DFT results

compound, space group, method, result
Li5CuS3, Cccm, r2SCAN meta-GGA, density 2.40 g/cm³; energy above competing phases 18 meV/atom; cohesive energy 3.57 eV/atom
TiBeBaO4, "P63, hexagonal", r2SCAN meta-GGA, density 4.24 g/cm³; energy above competing phases 73 meV/atom; cohesive energy 6.32 eV/atom
RbPbLu4Te4, P63/mmc, r2SCAN meta-GGA, bulk modulus 44 GPa
FeNpSi, "Pnma, orthorhombic", r2SCAN meta-GGA, formation energy -0.44 eV/atom
ZrFeSbO6, "P312, trigonal", r2SCAN+U, net magnetic moment 0.00 μB/atom
Pb2BaO3, "Cm, monoclinic", r2SCAN+rVV10, volume 19.3 Å³/atom
YbNiSi2, Cmcm, r2SCAN meta-GGA, formation energy -0.76 eV/atom
NaAgIn2Te4, I-4, r2SCAN+rVV10, net magnetic moment 0.00 μB/atom